1. amorphous InGaZnO4 generated with a cooling rate of 3 K/ps, In atom (neighbours O at 2.05, 2.10, 2.12, 2.15 and 2.25 Å; nearest metal Ga at 3.02 Å; 2.12 Å from the defect) at an O vacancy (charge +2; the missing O was bonded to 1 In, 1 Ga and 2 Zn; nearest metals Ga at 1.9 Å, In at 2.1 Å, Zn at 2.5 Å, Zn at 2.5 Å and In at 3.7 Å): r2SCAN ΔSCF (remark: not checked against measurements; a learned potential made the glass; without the cell's charged background, about 0.2 eV higher per unit of positive charge) core-level In 3d binding-energy shift (relative to its element's mean in the defect-free film) 0.26 eV